Q: What does PET-OMat-S (machine-learned potential) give for Ni2CaSb2 (P4/nmm)?
A: The energy relative to the I4/mmm structure is -33.57 meV/atom.